Calculated properties

r2SCAN on r2SCAN+rVV10 geometries gives a Si atom (bonded to 2 H and 2 C, and to 2 Cu of the surface) of intact adsorbed SiH2Me2 on pristine Cu(111) (adsorption density 1.14 nm⁻²) a Bader charge of Si (ground state) of 2.31 e, a Bader charge of Si (with the core hole, counting its charge) of 1.09 e and an adsorbate's gain of Bader electrons with the core hole (which overstates the charge transfer) of 0.94.
HSE06 on r2SCAN geometries predicts that germanium on the arsenic sublattice at the Ga-core 30° Shockley partial dislocation in gallium arsenide (space group #216) (Burgers vector 1/6⟨112⟩, line along ⟨110⟩, glide plane (111), core structure: glide set, with its core atoms paired along the line, one defect per 16.0 Å of line) (remark: not checked against measurements) has a most stable charge state (at the core, Fermi level at mid-gap) of 1 e and a most stable charge state (in the bulk, Fermi level at mid-gap) of -1 e.
ωB97X-D3(BJ) predicts that the reactant complex of the gas-phase abstraction MoO2(acac)2 + OH → MoO2(CH3C(O)CHC(CH2)O)(acac) + H2O (doublet; acac: acetylacetonate) has an entropy at 298 K and 1 bar relative to the separated reactants of -127.1 J/(mol K), a C-O distance (additional bond between the two reactants) of 2.42 Å, a C-O Mayer bond order (additional bond between the two reactants) of 0.16, a total Hirshfeld charge on the first reactant's atoms of 0.14 e and a net spin population on the first reactant's atoms of 0.16.
r2SCAN meta-GGA gives Mn diffusion by exchange with a vacancy in trinickel silicide (space group #221) (replacing nickel, with a nickel-site vacancy as its partner) (remark: not checked against measurements) a solute-vacancy binding energy (positive if they attract) of 0.08 eV.
r2SCAN ΔSCF on r2SCAN+rVV10 geometries predicts that a C atom (in C4H10Al; bonded to 3 H and C; one of 2 alike) of the adsorbed product of the step O-H* + AlEt3 → O-AlEt2* + C2H6 on hydroxylated hexagonal La2O3(0001), with 10.0 OH per nm² (coverage 0.83 per nm²) (remark: its lab check passed, but had no case like this; one of several forms of this termination; the surface is metastable, as it has a lower form; the product may have lower forms; a little less sure, as it converged slowly) has a core-level C 1s binding energy (from the vacuum level of the adsorbate-free surface, calibrated to one measured line) of 288.78 eV.
r2SCAN+rVV10//rev-vdW-DF2 gives SiH3N(CH3)2(ads) → SiH2N(CH3)2(ads) + H(ads) over Cp-precovered (1.9 per nm²) Co/Si-terminated CoSi(100) (1.56 nm² of surface per periodic cell) (remark: the same calculation in rev-vdW-DF2 missed its lab check on clean surfaces' barriers; the slab's lower magnetic state isn't used) an energy of the transition state relative to the gas-phase reactant of -2.10 eV.
G0W0@ωB97X-D3(BJ)//ωB97X-D3(BJ) predicts that gaseous GeHI3 (name: triiodogermane) has a binding energy of occupied level 7 (counted from the highest, with levels of like energy grouped) of 17.5 eV.
r2SCAN ΔSCF on r2SCAN+rVV10 geometries gives a Mo atom (in Cl4Mo; bonded to 4 Cl, and to 4 Pd of the surface) of the adsorbed product of the step MoCl5 → MoCl4* + Cl* on pristine Pd(111) (adsorption density 0.95 nm⁻²) (remark: its lab check passed, but had no case like this; may be in another magnetic state; its calibration, in a metal, may not carry over; the product may have lower forms; may include a change of magnetic state; less sure for a transition metal in a compound) a core-level Mo 3d5/2 binding energy (from the Fermi level, calibrated to one measured line) of 228.36 eV.
r2SCAN on HSE06 geometries predicts that a pair made of a C antisite on the Si site and a F dopant on a C site in 4H-silicon carbide (4H polytype, charge +2, spin 1/2, on the hexagonal site of Si and the quasi-cubic site of C, about Cs symmetry, nucleus: F with 2 Si at 1.89 Å, part of the defect, 2.7 Å from the atom with the most spin) (remark: in a test radical the isotropic part was over 25% off the all-electron value) has an isotropic ¹⁹F hyperfine coupling a of 498 MHz and an axial ¹⁹F hyperfine coupling b (A∥ = a + 2b) of 8.61 MHz.
HSE06//r2SCAN+rVV10 gives hydroxylated monoclinic ZrO2 (001) slab, 7.5 bridging OH per nm², 1.9 OH per nm² replaced by F (simulation cell with a 1.07 nm² cross-section parallel to the surface) a highest occupied level of the slab's upper half (relative to vacuum) of -8.17 eV and a lowest unoccupied level of the slab's upper half (relative to vacuum) of -2.64 eV.
r2SCAN+rVV10 gives the band of the bend of OH bonded to Si (the higher in wavenumber of 2 such; one mode per cell) at the reacting site before the step O-H* + O-Ru(EtCp)* → (O)2Ru* + EtCpH (earlier: Ru(EtCp)(dmpd) binds at O-H and loses dmpd as Hdmpd; dmpd = 2,4-dimethylpentadienyl) on a-SiO2 terminated by OH at an areal density of 4.1 nm⁻² (cell covering 1.5 square nanometres) (remark: such values missed their lab check in r2SCAN+rVV10; one small patch, and a learned potential made the glass) a harmonic wavenumber of 1171 cm-1 and a harmonic wavenumber with D in place of H of 852 cm-1.
r2SCAN on r2SCAN+rVV10 geometries gives reacted NF3 (split into NO (with O from the slab, on O) and 3 × F (on Zn)) on hydroxyl-covered wurtzite-type ZnO(0001) bearing 5.6 bridge-bonded OH groups per square nanometer (adsorption density 0.92 nm⁻²) (remark: the slab has an unscreened polarization field; other products may be lower) a shift of the vacuum level by the adsorbate (relative to the adsorbate-free surface) of 1.56 eV.
HSE06 hybrid DFT gives a pair made of a C dopant on an Al site and an Y dopant on an Al site in alpha-alumina (ground-state structure at each charge state q) (remark: the supercell may bias an open shell's anisotropy; not checked against measurements) a transition level above the valence band top at a hydrostatic volume change of -1.5% (0/-1) of 4.930 eV, a transition level above the valence band top at a hydrostatic volume change of +1.5% (0/-1) of 4.851 eV, a transition level above the valence band top at -2% biaxial strain in the (001) plane (0/-1) of 4.987 eV, a transition level above the valence band top at -1% strain under uniaxial stress along [100] in the most favourable orientation (0/-1) of 4.892 eV and a transition level above the valence band top at +1% strain under uniaxial stress along [100] in the most favourable orientation (0/-1) of 4.825 eV.
r2SCAN+rVV10//rev-vdW-DF2 predicts that CHOH adsorbed on a Ru(0001) slab already carrying 1.3 chd per nm² (1.59 nm² cell, chd: 1,3-cyclohexadiene) (remark: the same calculation in rev-vdW-DF2 missed its lab check on clean surfaces; an adsorbed state may be short-lived; the search may have missed a lower arrangement of the layer) has a formation energy (against CH4(g), H2O(g) and H2(g)) of 1.20 eV.
r2SCAN on HSE06 geometries gives a pair made of a Fe dopant on a Ga site and a Ge dopant on a Ga site in β-gallium oxide (space group #12) (charge +1, spin 5/2, on the Ga site with 4 O at a mean 1.84 Å and the Ga site with 6 O at a mean 2.00 Å, about C1 symmetry, nucleus: Ga with 4 O at 1.83 to 1.86 Å, 3.28 Å from the atom with the most spin) a quadrupole coupling eQVzz/h of ⁶⁹Ga of 13.8 MHz and a net spin on the atom (in its Voronoi cell) of 0.007 electrons.
optB88-vdW//rev-vdW-DF2 predicts that Ta(CH3)3Cl2(ads) → Ta(CH2)(CH3)2Cl2(ads) + H(ads) on Si-terminated TaSi2(10-12) at an H precoverage of 13.8 nm⁻² (1.53 nm² of surface per periodic cell) (remark: the same calculation in rev-vdW-DF2 missed its lab check on clean surfaces' barriers; the surface itself rearranges) has an activation barrier from the adsorbed reactant of 1.94 eV and an energy of the transition state relative to the gas-phase reactant of 1.19 eV.
r2SCAN meta-GGA gives Au diffusion by exchange with a vacancy in titanium diboride (space group #191) (replacing titanium, with a titanium-site vacancy as its partner) (remark: not checked against measurements; an upper bound; activation energies built on it missed their lab check) a migration barrier (within the (001) plane) of 5.22 eV, a upper bound on the migration barrier (in all three dimensions) of 8.75 eV and a top of the highest hop in which the guest moves (above the lowest guest-vacancy pair) of 0.65 eV.
TASK on r2SCAN geometries predicts that V-doped SiGe (F-43m, 3.7×10²⁰ cm⁻³, 1.56% of Si sites substituted) (ordered alloy supercell, periodic charge-neutral doping, pristine r2SCAN lattice constants, SOC not included) (remark: not checked against measurements) has a Fermi level below the valence band edge (undoped host with as many holes in jellium) of 0.213 eV.
CCSD(T)//ωB97X-D3(BJ) predicts that the gas-phase dissociative electron attachment e⁻ + YCl2(OiPr) → YCl(OiPr) + Cl⁻ (remark: not checked against measurements) has a thermochemical threshold energy at 0 K of 1.77 eV.
LC-ωPBE + transition-state theory with a kT/h prefactor predicts that a Si dangling bond (backed by three Si, a centre of the Pb family) near the interface of SiO2 on strained Si0.75Ge0.25(110), lattice-matched in-plane to Si (0.9 Å into the Si0.75Ge0.25 from interface 1, total charge 0, reaction: Si• + NH3 → Si-NH2 + H) (remark: one path at one site in one model; the bonds that change differ from those named; the released atom ends up bonded, not free; the products have a lower arrangement; not checked against measurements) has a log10 of the zero-point-corrected reverse rate per second (at 125 °C) of 9.5 and a log10 of the zero-point-corrected reverse rate per second (at 400 °C) of 11.1.
B2GP-PLYP-D3(BJ)//ωB97X-D3(BJ) predicts that the gas-phase dissociative ionization e⁻ + CoCp(PF3) → CoCp⁺ + PF3 + 2 e⁻ (remark: not checked against measurements) has a thermochemical threshold energy at 0 K of 9.08 eV.
one-shot HSE06 on r2SCAN+rVV10 orbitals and geometries gives a freestanding anatase (I41/amd) TiO2 (101) slab with 6 cation layers (2×1 cell, bare, doped with 1 N for O and 1 F for O per 39 Å² cell, dopants in the outermost cation layer) (remark: not checked against measurements) a solution energy (taking up HF and NH3 and giving off H2O) of 1.047 eV per N.
LAK on r2SCAN geometries predicts that an O atom (bonded to 4 Zn; 3.61 Å from the defect) at an O vacancy holding one H (charge -1; as H on metal; the missing O was bonded to 4 Zn; nearest metals Zn at 1.7 Å, Zn at 1.8 Å, Zn at 1.9 Å, Zn at 2.1 Å and Zn at 3.2 Å) in amorphous In-Zn oxide (In:Zn = 1:5) (remark: such values missed their lab check; a learned potential made the glass; it may ionize in a larger cell; metals trap two of the electrons, and in HSE06 such forms are almost never as stable as charge +1) has a quadrupole coupling C_Q of ¹⁷O of 1.23 MHz.
PBE0-D3(BJ)//ωB97X-D3(BJ) predicts that the gas-phase reaction Zn(C2H5)2 + H2O2 → Zn(C2H5)(OOH) + C2H6 (remark: the same calculation in ωB97M-V missed its lab check on activation energies) has an activation enthalpy at 298 K (from separated reactants, singlet path) of 47.2 kJ/mol.